With optPBE-vdW, we obtain for SiSbTe3 (R-3) a hole mass (harmonic mean over directions) of 0.638 m_e.

With PET-OMAD-S (machine-learned potential), we obtain for orthorhombic BAl2N3 (Cmc2_1) a shear modulus (Hill average) of 148.1 GPa, a Young's modulus (Hill average) of 368.2 GPa, a Poisson's ratio (Hill average) of 0.243, a Vickers hardness (empirical estimate) of 22.36 GPa, a longitudinal speed of sound in a polycrystal of 11.36 km/s and a transverse speed of sound in a polycrystal of 6.616 km/s.

Calculations on hexagonal ZrTaC2 (P-6) with SOGGA yield a density of states within about 0.4 eV of the Fermi level of 0.629 states/eV per atom.

With GGA-PBEsol, we obtain for trigonal AcLi2NaP2 (P-3m1) (-4.5% biaxial strain in the (0001) plane, other dimensions held) (remark: doubtful) a mean electronic relative permittivity of 11.40 and a long-wavelength refractive index (mean over directions) of 3.376.

With SCAN, we obtain for AlTa3C2 MAX phase (at 4 GPa) a computed band gap of 0.00 eV.

With GGA-PBEsol, we obtain for tetragonal CdZn2BeS4 (P-42m) a mean electron effective mass of 0.21 m_e.

With r²SCAN, we obtain for tetragonal PtRu2W (P4/mmm) a formation energy of -0.18 eV/atom.

With EAM (force field), we obtain for tetragonal Al5Cu (P4/mmm) a volume of 15.9 Å³/atom.